CO* on Mo(111)
functional: rev-vdW-DF2
shortest bond from adsorbate C to surface Mo: 2.12 Å
shortest bond from adsorbate O to surface Mo: 2.09 Å
C-O bond length within the adsorbate: 1.29 Å